Calculated properties

We ran r2SCAN+rVV10 on HfO₂ + 6.25 at.% Ti (cation basis), orthorhombic Pbca, antipolar (-3% biaxial strain relative to the polar phase's (001) plane, lowest-energy orientation for this phase, one Hf₃₀Ti₂O₆₄ SQS cell) and found that its effective number of nearest neighbors of Ti is 6.4, its average bond distance of Ti to its bonded neighbors is 2.038 Å, its effective number of nearest neighbors of Hf is 6.8, its average bond distance of Hf to its bonded neighbors is 2.125 Å, its effective number of nearest neighbors of O is 3.4 and its average bond distance of O to its bonded neighbors is 2.116 Å.
When the gas-phase reaction TeF2 + NH3 → TeF(NH2) + HF is calculated with PBE0-D3(BJ) (remark: not checked against measurements; the barrier from the reactants' complex may be much higher), the enthalpy of activation, ΔH‡, at T = 298 K for a single step, with separated reactants as the zero of enthalpy is 49.2 kJ mol⁻¹ and the ΔS^‡ of the elementary step at 298 K and 1 bar, vs. separated reactants is -153 J/(mol K).
When Mg on Ge's site in alpha-quartz GeO2 [P3121] (in the growth that favours it most, with chemical potentials relative to the elements of -5.38 eV for Mg and -3.08 eV for Ge) is calculated with r2SCAN with HSE06 band edges + a polaron self-interaction correction (remark: not checked against measurements), the defect formation energy of the -1 charge state for EF at the valence band edge is 7.12 eV and the formation energy for EF in the middle of the band gap is 4.37 eV.
We ran r2SCAN + Landauer transport on the Σ15 (5-12)[11-2] symmetric tilt grain boundary in fcc Cu (remark: this method missed its lab check) and found that its area-specific resistance is 0.128 fΩ m², its mean electron reflectivity is 12.8 % and its Landauer conductance per unit area is 0.9968 ×10¹⁵ S/m².
We ran harmonic transition-state theory on optB88-vdW//rev-vdW-DF2 on the fragmentation of surface-bound AlCp(N(CH₃)₂)2 into Al(N(CH₃)₂)2 and cyclopentadienyl adsorbates on the aluminum/scandium-terminated (111) facet of Al₃Sc (remark: the same calculation in rev-vdW-DF2 missed its lab check on barriers) and found that its base-10 logarithm of the forward reaction rate constant in s⁻¹ at 200 °C is 11.1, its base-10 logarithm of the forward reaction rate constant in s⁻¹ at 300 °C is 11.7, its base-10 logarithm of the forward reaction rate constant in s⁻¹ at 400 °C is 12.0, its base-10 logarithm of the per-site reverse rate constant in s⁻¹ at 300 °C and unit coverages is 3.0 and its log10 γ at 300 °C, γ = reaction probability per gas-surface collision is 0.0.
When the gas-phase dissociation SiF2(OEt) → SiF(OEt) + F is calculated with PBE0-D3(BJ)//ωB97X-D3(BJ) (remark: not checked against measurements), the ΔE_diss(0 K) is 4.51 eV.
We ran DFT (r2SCAN) on heavily antimony-doped Si₃Ge (P-4m2) with 4.17% silicon-site substitution (1.5×10²¹ cm⁻³) (ordered alloy, periodic array of neutral dopants, site beside 2 Si and 2 Ge, at the undoped r2SCAN lattice, site symmetry mm2, no spin-orbit coupling) (remark: not checked against measurements; another form is close in energy, and other methods may prefer it) and found that its energy of the conduction valley at 0.33 of the way from Γ to Z relative to the band edge (undoped host) is 0.189 eV and its change on doping in the energy of the conduction valley at 0.33 of the way from Γ to Z relative to the band edge is -0.020 eV.
We ran ωB97X-D3(BJ) on gaseous Zn(OiPr)⁻ (singlet, anion of: isopropoxozinc) and found that its energy of zero-point vibrations is 2.610 eV.
When PH₃(a) → PH₂(a) + H(a) on the Si-terminated (110) face of Mo₃Si is calculated with harmonic transition-state theory on RPBE//rev-vdW-DF2, the base-10 logarithm of the forward reaction rate constant in s⁻¹ at 200 °C is 7.9, the base-10 logarithm of the forward reaction rate constant in s⁻¹ at 300 °C is 8.7, the base-10 logarithm of the forward reaction rate constant in s⁻¹ at 400 °C is 9.3, the base-10 logarithm of the per-site reverse rate constant in s⁻¹ at 300 °C and unit coverages is 11.3 and the log10 γ at 300 °C, γ = reaction probability per gas-surface collision is -1.1.
When a single Mo adatom on W(110) covered by one pseudomorphic Pt layer is calculated with DFT-PBEsol (remark: the same calculation in r2SCAN+rVV10 missed its lab check on metal adatoms; functionals disagree on its spin; the added element's arrangement is assumed), the atomic adsorption energy with respect to the isolated atom (negative means binding) is -4.400 eV.
We ran ωB97M-V with measured sublimation enthalpies and rev-vdW-DF2's formation energy of the solid on the reaction TaI5(g) + 2 SiCl4(g) + 13/2 H2(g) → TaSi2(s) + 8 HCl(g) + 5 HI(g) (remark: this method missed its lab check) and found that its reaction enthalpy ΔH at T = 298 K is 6.99 eV.
When the reaction CH3CHCH* → CH2CHCH* + H* on Si-terminated PtSi(011) (axes b < a < c) is calculated with r2SCAN+rVV10//rev-vdW-DF2 (remark: not checked against measurements), the reaction energy for separately adsorbed reactants and products is -0.90 eV.
We ran DFT (LDA) on a 5-layer stack of MoS2 in AbA BcB CbC AcA CbC stacking (sites lettered from the bottom, anions in capitals) (remark: not checked against measurements) and found that its lattice constant set equal to that of the freestanding monolayer is 3.120 Å, its electrostatic potential difference (vacuum above minus vacuum below) is -84.4 mV and its OOP 2D polarization (positive when pointing up) is -0.747 pC/m.
When an O atom (bonded to 2 In and 1 Zn; to 3 In without the defect; 2.59 Å from the defect) at an O vacancy holding one H (charge +1; as H on metal; the missing O was bonded to 1 In and 2 Zn; nearest metals In at 1.9 Å, Zn at 2.2 Å, Zn at 2.3 Å, Zn at 3.3 Å and In at 4.1 Å) in InGaZnO₄ in a low-density amorphous state at 5.24 g/cm³ is calculated with DFT (r2SCAN) (remark: not checked against measurements; a learned potential made the glass; includes a lasting rearrangement of the glass; without the cell's charged background, about 0.2 eV higher per unit of positive charge; with the core hole its sign may differ), the initial-state contribution to the O 1s binding energy shift from the average over O atoms in the defect-free film is -0.13 eV and the initial-state O 1s core-level binding energy shift relative to the same atom in the defect-free structure is 0.25 eV.
When a short-circuited Mo(110)/Hf₀.₅Zr₀.₅O₂(001)/Mo(110) capacitor with a polar Pca2_1 film (8 cation planes thick, ordered alloy, bcc Mo strained to fit the film, single domain, polarization counted from cubic fluorite, with Si in place of all the outermost cations at its top interface, polarized toward the top interface) is calculated with r2SCAN+rVV10 (remark: not checked against measurements), the average out-of-plane polar cation–anion displacement in the bulk is 0.29 Å.
We ran PBEsol on rescaled r2SCAN geometries on O migration by the interstitial mechanism in Os [P63/mmc] (remark: the same calculation in r2SCAN missed its lab check on diffusivities; reaching this path from the most stable site may cost more) and found that its migration barrier for 3D diffusion without ZPE correction is 2.19 eV and its Em for 3D diffusion (incl. r2SCAN ZPE) is 2.14 eV.
We ran rev-vdW-DF2 on Ni in place of one Co atom 3.0 Å below the Co/Si-terminated CoSi(100) surface (remark: this method missed its lab check on pure metals) and found that its segregation energy relative to the equivalent site 4.3 Å below the surface (negative if this site is favored) is -0.03 eV.
When Zr-doped rutile TiO₂ (1 Zr replacing Ti in 8 formula units) (monodomain P1 phase at 0 K, epitaxially strained in the (101) plane to match SnO₂, ideal rutile parent axes, fixed-strain conditions) is calculated with DFT (LDA) (remark: the same calculation in r2SCAN+rVV10 missed its lab check; for one orientation of the dopants; the cell is polar, so this may be a frozen ferroelectric's response; undoped rutile TiO2 comes out much too soft), the mean static relative permittivity is 130, the static dielectric constant perpendicular to the film is 132, the static κ along the a axis is 101, the static εr along b is 113 and the static permittivity parallel to the c axis is 176.
We ran rev-vdW-DF2 on the transition state for C diffusion into Si-terminated NbSi₂(101̄2) (between the most favorable on-surface site and the most favorable site in the first 2.15 Å below the surface, 1.0 C atoms/nm²) and found that its perpendicular height of carbon measured from the outermost atoms of the clean surface is -0.40 Å, its distance between C and the closest Si atom is 1.76 Å, its distance between C and the closest Nb atom is 2.17 Å and its QTAIM charge of C is -1.97 e.
We ran ωB97M-V//r2SCAN+rVV10 on the reaction AlBr3* → Al vacancy + AlBr3(g) at a top Al atom (originally bonded to 5 F) on AlF₃ in the amorphous phase (lateral cell area of 1.39 nm²) (remark: not checked against measurements; a state may be metastable; one site of one small amorphous model) and found that its E_des of the etch product is 2.95 eV.
When MoO2Cl2 adsorbed on a full inhibitor layer of butanal (bound by butanal + H* → C4H9O*; 3.0 per nm²) on hydroxylated monoclinic ZrO2(-111), with 4.5 bridging OH per nm² (1.33 nm² cell, gas at 10 Pa) is calculated with transition-state theory on optB88-vdW//r2SCAN+rVV10 (remark: not checked against measurements; it binds more strongly between the inhibitors; rates may be too high at low temperature; with estimated vibrations), the common logarithm of the fraction of sites occupied by the intact molecule at equilibrium at 400 °C, disregarding reactions is -4.7.
We ran harmonic transition-state theory on RPBE//rev-vdW-DF2 on NiI* → Ni* + I* on the Al,Ni-terminated (110) face of NiAl and found that its base-10 logarithm of the forward reaction rate constant in s⁻¹ at 200 °C is 7.7, its base-10 logarithm of the forward reaction rate constant in s⁻¹ at 300 °C is 8.5, its base-10 logarithm of the forward reaction rate constant in s⁻¹ at 400 °C is 9.1 and its base-10 logarithm of the per-site reverse rate constant in s⁻¹ at 300 °C and unit coverages is 10.6.
When the reaction O-H* + Ru(EtCp)2 → O-Ru(EtCp)* + EtCpH (Ru(EtCp)2 = bis(ethylcyclopentadienyl)ruthenium) at a full inhibitor layer of butanethiol (bound by BuSH + OH* → C4H9S* + H2O; 5.7 per nm²), less one molecule per cell, on Co native oxide surface model: wurtzite CoO(0001), 5.7 OH/nm², all bridging (lateral cell area: 1.40 nm²) is calculated with rev-vdW-DF2//r2SCAN+rVV10 (remark: not checked against measurements; a structure isn't fully relaxed; from a constrained structure, not a true saddle; this method nearly closes the oxide's gap), the transition-state energy relative to the separated reactants is 5.39 eV, the activation energy Ea referenced to the adsorbed state is 5.92 eV and the ETS(inhibited) − ETS(uninhibited), each at its best site is 4.35 eV.
When the gas-phase dissociative ionization e⁻ + ZrCl2(OEt) → ZrCl(OEt)⁺ + Cl + 2 e⁻ is calculated with CCSD(T)//ωB97X-D3(BJ) (remark: not checked against measurements), the thermochemical threshold at 0 K is 11.78 eV.